DFT results

## BaIrK₂O₅ [Immm]
HSE06 results
calculated smallest direct band-gap energy E_g,dir: 2.02 eV

## Au₅Ca₃Zn₆ [Pmmn]
r²SCAN results
mean Ca Bader volume: 13.7 Å³
mean Au Bader volume: 26.7 Å³
mean Zn Bader volume: 15.8 Å³

## Cu₂IrMg₃Y₃ [P6̄2m]
r²SCAN results
elastic constant C11: 97.2 GPa
elastic constant C12: 56.1 GPa
elastic constant C13: 57.0 GPa
elastic constant C33: 93.8 GPa
elastic constant C44: 30.3 GPa

## PtSi₃Y₂ [P6/mmm]
r²SCAN results
ε″ (interband, 3 eV): 15
ε″ (interband, 5 eV): 7.8

## Sn4TeSe3 [Pm]
HSE06 results
calculated E_g: 0.86 eV

## BEuLiO₃ [C2/m]
r²SCAN results
Eu 5d partial density of states at the Fermi level per eV per Eu atom: 0.004
Eu 4f partial density of states at the Fermi level per eV per Eu atom: 0.16
B 2p partial density of states at the Fermi level per eV per B atom: 0.00
O 2p partial density of states at the Fermi level per eV per O atom: 0.002

## Fe₂Ga₃Mn₄ [P3̄m1]
r²SCAN results
magnetization: 1.80 T
spin polarization of the density of states at the Fermi level: -35 %

## CrHf₃Se₆ [R3̄]
r²SCAN results
remark: metallic, and in good metals electrons carry most of the heat
bulk modulus divided by modulus of rigidity: 1.36
longitudinal wave velocity: 3.53 km/s
shear wave velocity: 2.15 km/s
v_m: 2.38 km/s
θ_Debye: 248 K
minimum phonon thermal conductivity: 0.54 W/m·K

## AgZnAsS3 [Cc]
r²SCAN results
electron mass 5° off the [101̄] direction: 0.45 mₑ
electron mass parallel to the b-axis: 0.59 mₑ
electron mass 5° off the [101] direction: 1.3 mₑ

## Na5PuO6 [C2/m]
r²SCAN results
modulus of elasticity in shear: 39.7 GPa
elastic modulus: 97.7 GPa
Poisson's ratio: 0.23
density: 4.95 g/cm³
bulk modulus of elasticity: 59.9 GPa
universal anisotropic index: 0.21

## Fe₃O₂₄P₆Sb [R3]
HSE06 results
calculated single-spin-channel band gap: 3.96 eV

## Cu₄InLa₂Sn₃ [P4̄m2]
r²SCAN results
main component V_zz of the EFG tensor at La: 5.20 ×10²¹ V/m²
EFG asymmetry parameter η at the La site: 0.44
abs(C_Q) for La: 25.9 MHz
max. NQR freq. (La): 5.44 MHz
main component V_zz of the EFG tensor at In: -13.0 ×10²¹ V/m²
EFG asymmetry parameter η at the In site: 0.00

## AuH₃Na [P1̄]
r²SCAN+rVV10 results
number of 5d electrons per gold atom in filled states: 9.7
occupied Au 5d band centre relative to the VBM: -2.70 eV
number of 1s electrons per hydrogen atom in filled states: 1.2
occupied H 1s band centre relative to the VBM: -4.13 eV

## CaGaZn [C2/m]
r²SCAN results
reflection dip wavelength λ_dip: 400 nm
reflectance at the dip: 51 %

## Br₃CuSr [Pna2₁]
r²SCAN+rVV10 results
main component V_zz of the EFG tensor at Sr: -3.06 ×10²¹ V/m²
EFG asymmetry parameter η at the Sr site: 0.26
abs(C_Q) for Sr: 22.6 MHz
max. NQR freq. (Sr): 3.74 MHz
main component V_zz of the EFG tensor at Cu: 9.06 ×10²¹ V/m²
EFG asymmetry parameter η at the Cu site: 0.10

## I₄ScY [P2/m]
HSE06 results
largest unsigned sphere-projected magnetic moment among scandium sites: 0.66 μB

## dilanthanum triselenide (La₂Se₃) [P2₁/m]
r²SCAN+rVV10 results
effective mass of electrons: 0.57 mₑ

## Hf2TiRh3 [P-3m1]
r²SCAN results
Re(ε) at 633 nm: -1.3
Im(ε) at 633 nm: 7.4

## AuGaMgSc [F4̄3m]
r²SCAN results
bulk modulus: 90 GPa

## barium superoxide (Ba(O₂)₂) [C2/c]
r²SCAN results
Ba 5d partial density of states at the Fermi level per eV per Ba atom: 0.075
O 2p partial density of states at the Fermi level per eV per O atom: 0.47

## AgBr₆Mn₂Rb [C2/c]
r²SCAN+U+rVV10 results
magnetic moment per atom: 0.00 μB/atom

## Ag12Zn3In [P4/mmm]
r²SCAN results
E_form: -0.02 eV atom⁻¹

## FrO₈P₂U [P3̄m1]
HSE06 results
calculated smallest direct band-gap energy E_g,dir: 4.07 eV

## Mg6Pd5Au [Cmmm]
r²SCAN results
bulk resistivity times mean free path along the axis where the product is largest: 10.2 ×10⁻¹⁶ Ω m²

## ZnNiGe2O6 [P21/c]
r²SCAN+U results
maximum spin moment within an atomic sphere: 1.72 μB
energy difference E_non-AM − E_AM between the most stable non-altermagnetic and altermagnetic orders: -2.4 meV per magnetic atom

## B₂BeC₂ [Pmmn]
r²SCAN results
electron DOS effective mass: 0.37 mₑ
effective conduction band density of states (300 K): 5.7e+18 cm^-3
spacing of the two lowest CBs: 1.89 eV
effective hole mass: 0.73 mₑ
effective hole mass for density of states calculations: 3.3 mₑ
effective density of states in the valence band at 300 K: 1.5e+20 cm^-3

## RbCr(SeO4)2 [P-3]
r²SCAN results
Weiss temperature: -3.2 K

## F₆GdK₂Na [Fm3̄m]
r²SCAN results
effective density of states in the valence band at 300 K: 2.7e+21 cm^-3
splitting between the top valence band and the next same-spin band: 0.00 eV
absolute VBM↑–VBM↓ separation: 0.97 eV

## BaGe₂In₂ [Pnma]
r²SCAN results
average Bader charge of Ba: 1.33 e
average Bader charge of In: 0.25 e
average Bader charge of Ge: -0.92 e

## CoKO₂ [I4̄2d]
r²SCAN results
AFM–PM transition temperature T_N: 793 K
T_MFA: 1210 K
Weiss temperature: -1130 K
energy width of the spin-wave spectrum: 188 meV
maximum magnon velocity: 56 km/s

## Ga₂GeO₅ [Cmcm]
r²SCAN results
hole effective mass along the a axis: 0.99 mₑ
c-axis hole mass m_h,c: 1.5 mₑ
effective hole mass parallel to b: 4.2 mₑ

## As₃Ca₂Ni₄P [P4̄m2]
HSE06 results
calculated E_g: 0.00 eV